Calculated properties

Crystal  Symmetry  Functional  Electric field gradient V$_{zz}$ at Al [×10²¹ V/m²]  Al quadrupolar asymmetry parameter η$_{Q}$  Modulus of the aluminum nuclear quadrupole coupling e²Qq/h [MHz]  Highest Al NQR frequency [MHz]
Y2ScAl2  P4/mbm  r²SCAN  -0.76  0.49  2.70  0.778